## tetragonal neodymium hydride oxide (NdHO) [P4/nmm, No. 129], (100) slab, outermost layer Nd₂H₂O₂, subsurface HO, from the bulk band edges
HSE06 results
remark: 4f levels left out
VBM depth below vacuum: 4.46 eV

## orthorhombic BaF₄H₂O₂Te [Pmn2₁, No. 31], (100) slab, outermost layer H, subsurface OF, from the bulk band edges
r²SCAN results
VBM depth below vacuum: 7.25 eV

## tetragonal K₂CaZr(C₂O₄)₄·8H₂O [I4̄, No. 82], (100) slab, outermost layer O, subsurface O (out of 3 O), C, half a plane of H, C, 2 O (out of 3 O), O, 2 H, 2 O and O, from the bulk band edges
HSE06 results
VBM depth below vacuum: 8.30 eV

## orthorhombic O₄SiV₂ [Pnma, No. 62], (110) slab, outermost layer 2 O, subsurface SiO, from the bulk band edges
r²SCAN+U results
VBM depth below vacuum: 4.76 eV

## monoclinic Ca₂MoO₆Sc [P2₁/c, No. 14], (001) slab, outermost layer Ca₂O₂, subsurface 2 O, from the bulk band edges
HSE06 results
VBM depth below vacuum: 3.13 eV

## monoclinic CuGaSe₃Zn [Cm, No. 8], (010) slab, outermost layer CuGaSe3Zn, subsurface CuGaSe3Zn, from the bulk band edges
r²SCAN results
VBM depth below vacuum: 4.88 eV

## monoclinic C₆H₁₅NO₈ [P2₁, No. 4], (001) slab, outermost layer H (out of CH), subsurface H, N, half a plane of H, half a plane of H, H, C, C (out of CH) and H₂O, from the bulk band edges
HSE06 results
VBM depth below vacuum: 5.55 eV

## trigonal Ba₃N₂O₁₂Si₆ [P3̄, No. 147], (101̄0) slab, outermost layer Si, subsurface O, from the bulk band edges
r²SCAN results
VBM depth below vacuum: 6.18 eV

## rhombohedral Al₂C₃N₆ [R3̄c, No. 167], (112̄0) slab, outermost layer CN₄, subsurface 2 C, from the bulk band edges
r²SCAN results
VBM depth below vacuum: 7.69 eV

## Ca2AlSbO6 [P21/c], (001) surface, ending in 2 O over AlSb, from the bulk band edges
r²SCAN results
VBM depth below vacuum: 6.72 eV

## RuIn3 [P42/mnm], (001) surface, ending in RuIn over In, from the bulk band edges
HSE06 results
VBM depth below vacuum: 4.44 eV

## monoclinic P₃RhSi₃ [P2₁, No. 4], (101) slab, outermost layer Si, subsurface 2 P, from the bulk band edges
HSE06 results
VBM depth below vacuum: 5.69 eV

## rhombohedral B₃Ba₃InO₉ [R3̄, No. 148], (314̄2) slab, outermost layer Ba (out of Ba₃B₃O₃), subsurface O, half a plane of O, half a plane of O, Ba₂B₃O₃ (out of Ba₃B₃O₃) and 3 O, from the bulk band edges
HSE06 results
VBM depth below vacuum: 6.11 eV

## monoclinic ordered SrSe₀.₂₅S₀.₇₅ [C2/m, No. 12], (201) slab, outermost layer half a plane of Se, subsurface Sr, from the bulk band edges
r²SCAN+rVV10 results
VBM depth below vacuum: 5.26 eV

## hexagonal CuGeS₇Y₃ [P6₃, No. 173], (101̄0) slab, outermost layer S, subsurface S and Y, from the bulk band edges
r²SCAN results
VBM depth below vacuum: 5.81 eV

## wadsleyite (Mg2SiO4) [Imma], (010) surface, ending in half a plane of Mg over O, from the bulk band edges
r²SCAN results
VBM depth below vacuum: 5.88 eV

## orthorhombic O₄WY [Cmmm, No. 65], (111) slab, outermost layer O, subsurface O and YW, from the bulk band edges
r²SCAN+U results
VBM depth below vacuum: 5.20 eV

## Gd2CuO4 [Cmce], (111) surface, ending in O over 2 Cu, from the bulk band edges
r²SCAN results
VBM depth below vacuum: 5.65 eV

## orthorhombic cadmium(II) sulfate (CdSO₄) [Cmcm, No. 63], (010) slab, outermost layer 2 O, subsurface S, from the bulk band edges
HSE06 results
VBM depth below vacuum: 9.48 eV

## orthorhombic anhydrous zinc sulfate (ZnSO₄) [Cmcm, No. 63], (110) slab, outermost layer half a plane of Zn, subsurface O, from the bulk band edges
r²SCAN results
VBM depth below vacuum: 7.63 eV

## RbCrV2O7 [P2/c], (100) surface, ending in half a plane of Rb over O, from the bulk band edges
r²SCAN+U results
VBM depth below vacuum: 3.95 eV

## Ba5Er2Al2ZrO13 [P63/mmc], (10-10) surface, ending in Al2O (out of Ba3Er2Al2O3) over half a plane of O, Ba3Er2O2 (out of Ba3Er2Al2O3) and 4 O, from the bulk band edges
HSE06 results
remark: 4f levels left out
VBM depth below vacuum: 5.11 eV

## monoclinic BaCuP₃Si₂ [P2₁/m, No. 11], (010) slab, outermost layer SiP, subsurface SiP, from the bulk band edges
r²SCAN results
VBM depth below vacuum: 5.24 eV

## calcite-type gallium orthoborate, (011̄2) slab, outermost layer half a plane of BO, subsurface O, from the bulk band edges
HSE06 results
VBM depth below vacuum: 9.84 eV

## monoclinic As₂Ga₂Sr [P2/m, No. 10], (001) slab, outermost layer Ga, subsurface As and Sr, from the bulk band edges
HSE06 results
VBM depth below vacuum: 3.64 eV

## Ba2LaFe3O9 [P-3m1], (01-12) surface, ending in half a plane of O over LaFeO, from the bulk band edges
r²SCAN results
VBM depth below vacuum: 4.97 eV

## triclinic C₅H₁₀N₇NaO₂ [P1̄, No. 2], (101) slab, outermost layer H (out of NaH), subsurface O (out of H₂O), 2 H (out of H₂O), N, CN, Na (out of NaH) and N, from the bulk band edges
HSE06 results
VBM depth below vacuum: 7.02 eV

## monoclinic F₆Ga₂Mn [C2/c, No. 15], (010) slab, outermost layer 2 F, subsurface 2 F and 2 Ga, from the bulk band edges
r²SCAN+U results
VBM depth below vacuum: 7.23 eV

## 2H-zinc monoselenide, (101̄0) slab, outermost layer ZnSe, subsurface ZnSe, from the bulk band edges
r²SCAN results
VBM depth below vacuum: 5.94 eV
lab value: ZnSe (F-43m): ionisation energy 6.82 eV (vacuum-cleaved surface)

## trigonal trimagnesium diantimonide, (011̄1) slab, outermost layer Sb, subsurface Mg, from the bulk band edges
r²SCAN+rVV10 results
VBM depth below vacuum: 5.13 eV
lab value: Mg3Sb2 (P-3m1): ionisation energy 3.8 eV (photoemission threshold)

## monoclinic In₃S₆Sb [P2₁/m, No. 11], (100) slab, outermost layer In, subsurface 2 S, from the bulk band edges
r²SCAN+rVV10 results
VBM depth below vacuum: 7.02 eV

## triclinic AgBi₂F₁₂ [P1̄, No. 2], (101) slab, outermost layer F, subsurface F and F, from the bulk band edges
r²SCAN+rVV10 results
VBM depth below vacuum: 9.52 eV